With HSE06-D3(BJ)//r2SCAN+rVV10, we obtain for the reaction Al(CO)* + CO(g) → Al(CO)2* at a top Al atom (originally bonded to 6 F) on α-AlF$_{3}$(01$\bar{1}$2) at its sixfold-coordinated site (1.92 nm² cell) (remark: not checked against measurements; a state may be metastable) a ΔE$_{uptake}$ of the ligand of 1.95 eV.
Calculations on a C atom (in CH3; bonded to 3 H, and to Ge of the surface) of reacted GaMe3 (split into C2H6Ga (on Ge) and CH3 (on Ge)) on (2×1)-reconstructed Ge(100) surface with each dimer atom capped by one H (coverage 0.78 per nm²) with PBEsol ΔSCF on r2SCAN+rVV10 geometries (remark: not checked against measurements; other products may be lower) yield a ΔBE(C 1s) vs. C bonded to 3 H and Ga in GaMe3(g) of -0.67 eV.
With DFT (r2SCAN), we obtain for an O atom (bonded to 4 In; 3.72 Å from the defect) at an O vacancy (charge +2; the missing O was bonded to 3 In; nearest metals In at 2.3 Å, In at 2.7 Å, In at 2.8 Å, Zn at 2.9 Å and Zn at 3.0 Å) in a-InZnO (In:Zn = 2:1) (remark: such values missed their lab check; a learned potential made the glass; includes a lasting rearrangement of the glass) an oxygen-17 quadrupolar coupling C_Q of 2.37 MHz and an asymmetry parameter of the nuclear quadrupole interaction of 0.73.
Calculations on the reaction Hf(CO)2* + 4 F* → Hf vacancy + HfF4(CO)2(g) at a top Hf atom (originally bonded to 6 F) on amorphous HfOF2 (1.39 nm² cell) with rev-vdW-DF2//r2SCAN+rVV10 (remark: not checked against measurements; a state may be metastable; one site of one small amorphous model) yield an energy to desorb the etch product of 2.33 eV.
With DFT (PBEsol), we obtain for the band of the umbrella of CH3 bonded to C (4 modes per cell) at the reacting site after the step SiH3(NiPr2) → SiH3* + NiPr2* on bare Ru(0001) surface (1.0 nm² cell) (remark: such values missed their lab check in r2SCAN+rVV10; the product may have lower forms) an ω$_{harm}$ (intensity-weighted mean) of 1312 1/cm.
With r2SCAN on r2SCAN+rVV10 geometries, we obtain for a surface Mo atom (bonded to 10 Mo, and to 2 C of the adsorbate; level with the adsorbate-free surface's top heavy atom; one of 2 alike) beside intact adsorbed HfCp(NMe2)3 on pristine Mo(110) (coverage 0.89 per nm²) (remark: partly dissociated, with a bond stretched by over 18%) a Bader atomic charge q(Mo) in the electronic ground state of 0.26 e and a Bader charge on Mo in the core-hole state, including the charge of the hole of -0.21 e.
Calculations on gaseous ScH(iPr)2 (name: hydridodiisopropylscandium) with binary-encounter-Bethe (BEB) theory on G0W0 levels//ωB97X-D3(BJ) (remark: not checked against measurements) yield a maximum total electron ionization cross section σ$_{max}$ of 23.7 Å² and an energy of the electron-impact ionisation cross-section maximum of 68 eV.
Calculations on an N atom (in C6H18N3Ti; bonded to 2 C and Ti, and to Zr of the surface; one of 2 alike) of the adsorbed product of the step O-H* + Ti(NMe2)4 → O-Ti(NMe2)3* + HNMe2 on surface-hydroxylated m-ZrO$_{2}$($\bar{1}$11) (4.5 OH_br/nm²) (coverage 0.75 per nm²) with PBEsol ΔSCF on r2SCAN+rVV10 geometries (remark: not checked against measurements; the product may have lower forms) yield a shift in nitrogen 1s binding energy from that of nitrogen bonded to 2 C and Ti in gaseous tetrakis(dimethylamino)titanium of -0.27 eV.
With DFT (r2SCAN), we obtain for Sc on Hf's site next to Si on Hf's site in monoclinic HfO2 (P21/c) (charge -2, C1 symmetry, local vibrational mode: the highest of 2, mainly a stretch of O-Si) (remark: its lab check passed, but had no case like this) a harm. freq. of 902 1/cm, a harmonic wavenumber for ²⁸Si → ³⁰Si isotopic substitution at the Si atom of the defect of 897 1/cm and a harmonic wavenumber after ¹⁶O → ¹⁸O isotopic substitution of one oxygen atom 1.65 Å from the defect's silicon of 867 1/cm.
With RPBE, we obtain for a single W adatom on one layer of pseudomorphic Cu on Rh(111) (remark: the same calculation in r2SCAN+rVV10 missed its lab check on metal adatoms; the adatom is metastable, as it's lower once it enters or rearranges the surface; it's partly embedded in the top layer; the added element's arrangement is assumed) an E$_{ad}$, free-atom reference (negative for exothermic adsorption) of -4.347 eV.
Calculations on Pb on Zn's site in wurtzite ZnO (P63mc) (net spin 0 μB at charge +2 and 1 μB at charge +1) with DD-r2SCAN (remark: such barriers missed their lab check, and real ones can be far lower) yield a ΔE$_{b}$ for e⁻ capture (Marcus), initial charge state +2 of 0.25 eV, a height of the crossing point above the initial-state minimum in the configuration coordinate diagram, hole capture at q = +1 of 0.07 eV and a ΔE$_{b}$ for h⁺ capture (Marcus), initial charge state +1 of 0.07 eV.
With DFT (r2SCAN), we obtain for titanium interstitial in amorphous HfSiO$_{4}$ (charge +2, mean over cells' lowest sites) (remark: a learned potential made the glass) a net atomic charge of Ti from Bader analysis of 1.76 e and a total magnetisation of 1.3 Bohr magnetons.
With DFT (r2SCAN), we obtain for diffusion of the pair of substitutional Zn and a vacancy on Ni sites along the Σ5 (310)[001] symmetric tilt grain boundary in CsCl-type NiAl (remark: not checked against measurements) a defect segregation energy with respect to bulk NiAl (negative = bound) of -1.13 eV.
With TASK, we obtain for V_N near the Si$_{3}$N$_{4}$/GaN interface on the polar faces of GaN (1.4 Å into the GaN from interface 1, the Ga face, (0001), of GaN against Si3N4, at a site bonded to 4 Ga) (remark: one site in one model; a lower state of another sort isn't counted; the same calculation in HSE06 missed its lab check) a 0/-1 trap level above the GaN valence band edge of 2.79 eV.
With HISS, we obtain for interstitial O near the interface of Al2O3 on As-terminated In0.5Ga0.5As(001) (0.2 Å into the In0.5Ga0.5As from interface 1, the upper As-terminated (001) face of In0.5Ga0.5As against Al2O3, bonded to 1 Al + 1 As at charge +2, bonded to 1 Al + 1 As at charge 0) (remark: one site in one model; includes a wider rearrangement of the stack; the same calculation in HSE06 missed its lab check) an effective correlation energy U_eff at charge state +1 of 0.13 eV.
With PBEsol (partly with r2SCAN force constants) + T-matrix and Boltzmann transport, we obtain for Cr on In's site in bixbyite In2O3 (Ia-3) (C2-symmetric In site, neutral, 3 unpaired electrons, 1e20 defects/cm³) (remark: the same calculation in r2SCAN missed its lab check; leaves out scattering by the defect's spin or reorientation; sensitive to a small gap between the defect's levels) a suppression of the phonon thermal conductivity at 300 K of 4.7 % and a defect-induced thermal resistivity at 300 K of 3.8 m K/kW.